Calculated properties

HSE06 on r²SCAN geometries run on a-InGaZnO4 at a low density of 5.24 g/cm³, O atom (bonded to 2 In and 1 Ga; 3.99 Å from the defect) at interstitial H (charge -1; as H on metal; nearest metals In at 1.8 Å, Zn at 2.7 Å, Zn at 2.7 Å, Ga at 2.9 Å and Ga at 3.3 Å) (remark: such values missed their lab check; a learned potential made the glass; usually not the lowest form at this charge) finished: quadrupole coupling C_Q of ¹⁷O = 4.31 MHz
r²SCAN run on amorphous In-Ga-Zn oxide (In:Ga:Zn = 3:1:2), O atom (bonded to 2 In and 2 Ga; to 2 In and 1 Ga without the defect; 2.67 Å from the defect) at interstitial H (charge -1; as a hydroxyl; nearest metals Ga at 2.4 Å, In at 2.6 Å, Zn at 2.7 Å, In at 2.7 Å and In at 2.9 Å) (remark: such values missed their lab check; a learned potential made the glass; metals trap two of the electrons, and in HSE06 such forms are almost never as stable as charge +1; includes a lasting rearrangement of the glass; the sign means little, as η is near 1) finished: quadrupole coupling C_Q of ¹⁷O = 3.13 MHz, field-gradient asymmetry η = 0.91
LAK on r²SCAN geometries run on amorphous mixed oxide of indium, gallium and zinc in the atomic proportions 1:1:2, O atom (bonded to 1 In and 3 Zn; 3.28 Å from the defect) at an O vacancy (charge 0; the missing O was bonded to 2 In and 2 Zn; nearest metals Zn at 1.7 Å, In at 2.0 Å, In at 2.1 Å, Zn at 2.4 Å and In at 3.2 Å) (remark: such values missed their lab check; a learned potential made the glass) finished: quadrupole coupling C_Q of ¹⁷O = 2.90 MHz
LAK on r²SCAN geometries run on amorphous mixed oxide of indium, gallium and zinc in the atomic proportions 1:2:1, O atom (bonded to 1 In and 2 Ga; 3.27 Å from the defect) at an O vacancy (charge 0; the missing O was bonded to 2 Ga and 1 Zn; nearest metals Zn at 1.6 Å, Ga at 1.6 Å, Ga at 1.6 Å, Ga at 3.1 Å and Ga at 3.3 Å) (remark: such values missed their lab check; a learned potential made the glass) finished: quadrupole coupling C_Q of ¹⁷O = 4.07 MHz
r²SCAN run on amorphous In-Zn oxide (In:Zn = 5:1), O atom (bonded to 4 In; 3.53 Å from the defect) at an O vacancy holding one H (charge +1; as H on metal; the missing O was bonded to 3 In; nearest metals In at 2.1 Å, In at 2.3 Å, In at 2.5 Å, In at 3.1 Å and In at 3.2 Å) (remark: such values missed their lab check; a learned potential made the glass) finished: quadrupole coupling C_Q of ¹⁷O = 3.05 MHz, field-gradient asymmetry η = 0.64